Formula, Symmetry, System, Method, Unrelaxed formation energy [eV], Change of net moment [μB]
Nb3 Pb1 S6, P63/mcm, "neutral vacant niobium site, site 4c at 1/3 2/3 0.25, Nb-rich", r²SCAN, 5.67, 0.0
Cd1 Te2 Zn1, P-4m2, "neutral vacant cadmium site, Cd-rich", r2SCAN+rVV10, 3.03, 0.0